Task: estimate the transition-state theory on RPBE//r2SCAN+rVV10 result for the reaction H2S(g) → SH* + H* (dissociative adsorption; SH goes to the In atom and H to the P atom) at two top atoms that surface each other across a trough (bare In and bare P) on clean InP(110) slab (1.47 nm² surface cell) (remark: r2SCAN+rVV10 missed its lab check on barriers).
Answer: log_10 k(400 °C) for barrier crossing by the adsorbed reactant (k in s⁻¹) 11.7, log_10 k(550 °C) for barrier crossing by the adsorbed reactant (k in s⁻¹) 11.9 and log_10 k(700 °C) for barrier crossing by the adsorbed reactant (k in s⁻¹) 12.0

Task: estimate the transition-state theory on rev-vdW-DF2//r2SCAN+rVV10 result for the reaction O-H* + HfCl4 → O-HfCl3* + HCl (first ligand exchange) on amorphous HfO2 surface with an OH density of 6.7 nm⁻² (surface cell area 1.19 nm²) (remark: r2SCAN+rVV10 missed its lab check on barriers; one patch of a glass that a learned potential made; the products lie above the transition state).
Answer: base-10 logarithm of the rate constant (s⁻¹) at 100 °C, with the adsorbed state as the initial state -0.8, base-10 logarithm of the rate constant (s⁻¹) at 200 °C, with the adsorbed state as the initial state 1.9, base-10 logarithm of the rate constant (s⁻¹) at 300 °C, with the adsorbed state as the initial state 3.7 and base-10 logarithm of the rate constant (s⁻¹) at 400 °C, with the adsorbed state as the initial state 5.0